First-principles data

TlAgHgTe2 (space group C2/m) was studied in r2SCAN+rVV10, where its Tl 6s orbital occupancy per atom equals 1.9, its Tl 6s-band center vs. VBM (occupied states) equals -5.17 eV, its Tl 6p orbital occupancy per atom equals 1.2, its Ag 4d orbital occupancy per atom equals 9.9, its Ag 4d-band center vs. VBM (occupied states) equals -4.08 eV and its Hg 5d orbital occupancy per atom equals 9.9.

Within r2SCAN+rVV10, C14H11KO4 (space group C2/c) is found to have an O 2p orbital occupancy per atom of 4.7 and an O 2p-band center vs. VBM (occupied states) of -3.03 eV.

PdCu3Al2 (space group Fddd) was studied in DFT-r2SCAN, where its Pd 4d orbital occupancy per atom equals 9.4, its normalized first moment of the occupied Pd 4d projected density of states about EF equals -4.00 eV, its Cu 3d orbital occupancy per atom equals 9.7, its normalized first moment of the occupied Cu 3d projected density of states about EF equals -3.39 eV, its Al 3p orbital occupancy per atom equals 2.5 and its normalized first moment of the occupied Al 3p projected density of states about EF equals -4.15 eV.

haydeeite (Cu3Mg(OH)6Cl2) was studied in r2SCAN+U+rVV10, where its Cl 3p orbital occupancy per atom equals 5.7 and its Cl 3p-band center vs. VBM (occupied states) equals -1.58 eV.

Ir3Zn5 (space group I4/mmm) was studied in DFT-r2SCAN, where its Ir 5d orbital occupancy per atom equals 8.5, its normalized first moment of the occupied Ir 5d projected density of states about EF equals -2.57 eV, its Zn 3d orbital occupancy per atom equals 10 and its normalized first moment of the occupied Zn 3d projected density of states about EF equals -7.43 eV.

Within DFT-r2SCAN, MgGa8Al2 (space group P-1) is found to have a Ga 4s orbital occupancy per atom of 1.2, a normalized first moment of the occupied Ga 4s projected density of states about EF of -5.44 eV, a Ga 4p orbital occupancy per atom of 2.0, a normalized first moment of the occupied Ga 4p projected density of states about EF of -4.18 eV, an Al 3p orbital occupancy per atom of 1.9 and a normalized first moment of the occupied Al 3p projected density of states about EF of -4.90 eV.

LaMg11Ni (space group C2/m) was studied in DFT-r2SCAN, where its La 5d orbital occupancy per atom equals 3.2, its normalized first moment of the occupied La 5d projected density of states about EF equals -1.21 eV, its La 4f orbital occupancy per atom equals 0.1, its normalized first moment of the occupied La 4f projected density of states about EF equals -0.90 eV, its Ni 3d orbital occupancy per atom equals 9.1 and its normalized first moment of the occupied Ni 3d projected density of states about EF equals -1.29 eV.

CuRhIrS4 (space group Imma) was studied in DFT-r2SCAN, where its Cu 3d orbital occupancy per atom equals 9.6, its normalized first moment of the occupied Cu 3d projected density of states about EF equals -2.36 eV, its Rh 4d orbital occupancy per atom equals 7.8, its normalized first moment of the occupied Rh 4d projected density of states about EF equals -2.77 eV, its Ir 5d orbital occupancy per atom equals 7.5 and its normalized first moment of the occupied Ir 5d projected density of states about EF equals -3.06 eV.

Within r2SCAN+rVV10, Ba2MnPuS5 (space group Cmc21) is found to have a Ba 5p orbital occupancy per atom of 6.0, a Ba 5p-band center vs. VBM (occupied states) of -12.18 eV, a Mn 3d orbital occupancy per atom of 5.3, a Mn 3d-band center vs. VBM (occupied states) of -2.41 eV, a Pu 6d orbital occupancy per atom of 2.4 and a Pu 5f orbital occupancy per atom of 5.1.

RbTlAs2O6 (space group C2/c) was studied in DFT-r2SCAN, where its Rb 4p orbital occupancy per atom equals 6.0, its Rb 4p-band center vs. VBM (occupied states) equals -8.67 eV, its Tl 6s orbital occupancy per atom equals 1.8, its Tl 6s-band center vs. VBM (occupied states) equals -2.38 eV, its Tl 6p orbital occupancy per atom equals 0.5 and its Tl 6p-band center vs. VBM (occupied states) equals -3.27 eV.

EuCu (space group Pnma) was studied in DFT-r2SCAN, where its Eu 5d orbital occupancy per atom equals 1.6, its normalized first moment of the occupied Eu 5d projected density of states about EF equals -1.96 eV, its Eu 4f orbital occupancy per atom equals 6.8, its normalized first moment of the occupied Eu 4f projected density of states about EF equals -0.44 eV, its Cu 3d orbital occupancy per atom equals 9.7 and its normalized first moment of the occupied Cu 3d projected density of states about EF equals -3.08 eV.

Ti3Ni4Bi2Sb2 (space group I-42m) was studied in DFT-r2SCAN, where its Bi 6p orbital occupancy per atom equals 3.7, its Bi 6p-band center vs. VBM (occupied states) equals -3.01 eV, its Sb 5s orbital occupancy per atom equals 1.6, its Sb 5s-band center vs. VBM (occupied states) equals -10.07 eV, its Sb 5p orbital occupancy per atom equals 3.8 and its Sb 5p-band center vs. VBM (occupied states) equals -3.53 eV.

Within r2SCAN+rVV10, C16H13BN2 (space group P21) is found to have a N 2p orbital occupancy per atom of 3.9 and a N 2p-band center vs. VBM (occupied states) of -6.62 eV.

Within r2SCAN+rVV10, HoSCl (space group Pmmn) is found to have a Ho 5d orbital occupancy per atom of 1.7, a S 3p orbital occupancy per atom of 4.7, a S 3p-band center vs. VBM (occupied states) of -1.49 eV, a Cl 3p orbital occupancy per atom of 5.4 and a Cl 3p-band center vs. VBM (occupied states) of -2.56 eV.

Within r2SCAN+U, NaUI6 (space group C2) is found to have a U 6d orbital occupancy per atom of 2.7, a U 5f orbital occupancy per atom of 2.8, a U 5f-band center vs. VBM (occupied states) of -1.04 eV, an I 5p orbital occupancy per atom of 5.2 and an I 5p-band center vs. VBM (occupied states) of -1.30 eV.

Within DFT-r2SCAN, YMg3Ni8 (space group R3m) is found to have an Y 4d orbital occupancy per atom of 2.7, a normalized first moment of the occupied Y 4d projected density of states about EF of -2.62 eV, a Ni 3d orbital occupancy per atom of 8.9 and a normalized first moment of the occupied Ni 3d projected density of states about EF of -1.83 eV.

Within DFT-r2SCAN, MgCd(NO2)4·2H2O (space group C2/c) is found to have an O 2p orbital occupancy per atom of 4.6 and an O 2p-band center vs. VBM (occupied states) of -4.26 eV.

Within DFT-r2SCAN, Nb11Co4Ir9 (space group Cmmm) is found to have a Nb 4d orbital occupancy per atom of 4.2, a normalized first moment of the occupied Nb 4d projected density of states about EF of -3.03 eV, a Co 3d orbital occupancy per atom of 7.8, a normalized first moment of the occupied Co 3d projected density of states about EF of -2.31 eV, an Ir 5d orbital occupancy per atom of 7.9 and a normalized first moment of the occupied Ir 5d projected density of states about EF of -3.46 eV.

Within DFT-r2SCAN, BaIrSi2 (space group R-3m) is found to have a Ba 5p orbital occupancy per atom of 5.9, a normalized first moment of the occupied Ba 5p projected density of states about EF of -13.46 eV, an Ir 5d orbital occupancy per atom of 8.2, a normalized first moment of the occupied Ir 5d projected density of states about EF of -3.30 eV, a Si 3p orbital occupancy per atom of 3.0 and a normalized first moment of the occupied Si 3p projected density of states about EF of -3.60 eV.

Within r2SCAN+U+rVV10, CsCo2InCl8 (space group R-3) is found to have an In 5p orbital occupancy per atom of 1.4, a Cl 3p orbital occupancy per atom of 5.5 and a Cl 3p-band center vs. VBM (occupied states) of -2.07 eV.

La3Mg2Au2Si4 (space group Immm) was studied in DFT-r2SCAN, where its La 5d orbital occupancy per atom equals 2.2, its normalized first moment of the occupied La 5d projected density of states about EF equals -2.52 eV, its La 4f orbital occupancy per atom equals 0.2, its normalized first moment of the occupied La 4f projected density of states about EF equals -2.03 eV, its Au 5d orbital occupancy per atom equals 9.5 and its normalized first moment of the occupied Au 5d projected density of states about EF equals -5.56 eV.

Within DFT-r2SCAN, TiRhSi (space group P-62m) is found to have a Ti 3d orbital occupancy per atom of 2.9, a normalized first moment of the occupied Ti 3d projected density of states about EF of -2.15 eV, a Rh 4d orbital occupancy per atom of 8.3, a normalized first moment of the occupied Rh 4d projected density of states about EF of -3.47 eV, a Si 3p orbital occupancy per atom of 3.0 and a normalized first moment of the occupied Si 3p projected density of states about EF of -3.81 eV.

ScIrPdIn (space group F-43m) was studied in DFT-r2SCAN, where its Sc 3d orbital occupancy per atom equals 1.8, its normalized first moment of the occupied Sc 3d projected density of states about EF equals -2.78 eV, its Ir 5d orbital occupancy per atom equals 8.2, its normalized first moment of the occupied Ir 5d projected density of states about EF equals -2.59 eV, its Pd 4d orbital occupancy per atom equals 9.3 and its normalized first moment of the occupied Pd 4d projected density of states about EF equals -3.52 eV.

Within r2SCAN+rVV10, FrK2Ag3Bi2 (space group R-3m) is found to have a Bi 6p orbital occupancy per atom of 4.3 and a Bi 6p-band center vs. VBM (occupied states) of -1.12 eV.